Within HSE06 + SOC, the AlxGa1−xSb (x = 0.25)/AlxGa1−xSb (x = 0.75) heterojunction, pseudomorphic on InAs(001) is found to have a conduction-band offset (Al0.75Ga0.25Sb minus Al0.25Ga0.75Sb) of 0.194 eV, a valence-band offset (Al0.25Ga0.75Sb minus Al0.75Ga0.25Sb) of 0.221 eV, a calculated E_g(Al0.25Ga0.75Sb) of 0.898 eV and a calculated E_g(Al0.75Ga0.25Sb) of 1.313 eV.